Calculated properties

With OFR2, we obtain for tetragonal ordered CaIrGe0.5Si0.5 (P4mm) a density of states within about 0.4 eV of the Fermi energy of 0.473 states/eV per atom.
With HSE06, we obtain for orthorhombic Ag2HgGeS2Se2 (Fmm2) a formation energy of -0.3 eV/atom.
Calculations on monoclinic Li4BaBiSb (lithium barium bismuth antimonide) (P2/m) with PET-OMAD-S+D3(BJ) (machine-learned potential) yield a bulk modulus of 30 GPa.
Calculations on the point defect P_As in triclinic Ca2AlGeAs (P-1) (substituted fraction x = 1/6) with LDA (remark: doubtful: it includes the strain energy of another functional's geometry) yield a substitutional energy of 0.0 eV.
Calculations on the point defect H_O in cubic IrO2 (iridium oxide) (Pa-3) (H doping level: 12.5%) with r2SCAN yield a density of states within about 0.4 eV of the Fermi energy of 0.471 states/eV per atom.
Calculations on the (001) face of orthorhombic In8GaBi2 intermetallic (Immm) (8.1 Å thick film) with vdW-DF3-opt1 (remark: doubtful: it includes the strain energy of another functional's geometry) yield a surface energy per unit area of 0.6 J/m2.
Calculations on the point defect Li_Hg in monoclinic BaPbHgO2Br2 (Cm) (substituted fraction x = 1/4) with PBEsol+U yield a total spin magnetic moment of the cell of 0.994 μB and a maximum site-projected spin moment of 0.176 μB.
With LDA, we obtain for monoclinic ordered CsK0.5Rb0.5Te0.5Se2.5 (Cm) (remark: doubtful: it includes the strain energy of another functional's geometry) a formation energy of -0.9 eV/atom.
Calculations on a neutral In vacancy (site 3 of 5) in In5GaP6 (Cm) (36-atom cell) with r2SCAN yield an average outward displacement of the defect's nearest neighbors of -0.187 angstrom and a largest displacement of a host atom of 0.299 angstrom.
With r²SCAN+D3(BJ), we obtain for rhombohedral H3SBr (R3m) (remark: doubtful: it relaxed to a cell whose proportions differ from the given one's by over 8%) a bulk modulus of 18 GPa.
Calculations on a neutral Sn vacancy (site 1 of 5) in Sn5Ge11 (P1) (48-atom cell) with BEEF-vdW yield a density of states within about 0.4 eV of the Fermi energy of 0.170 states/eV per atom.
Calculations on Br substituting for Se in Cd2SnSe4 (I-42m) (1 in 20) with r2SCAN yield a substitutional energy of 0.2 eV.